Computed values

Task: estimate the rev-vdW-DF2 result for SiO* → O* + Si* on Si-precovered Mo(110) (16.9 Si atoms/nm²) (cell cross-section 1.12 nm^2) (remark: this method missed its lab check on clean surfaces' barriers; the barrier may be too high, as the path starts above the reactants' lowest state).
Answer: activation barrier from the adsorbed reactant 0.62 eV, energy of the transition state relative to the gas-phase reactant -1.45 eV and energy of the transition state less that on the clean surface, both relative to the gas 1.81 eV

Q: What does ωB97M-V//ωB97X-D3(BJ) give for the dissociation of gaseous Ge(SiCl3)Cl3⁻ into GeCl3 and SiCl3⁻ (remark: not checked against measurements)?
A: The dissociation energy at 0 K is 1.75 eV.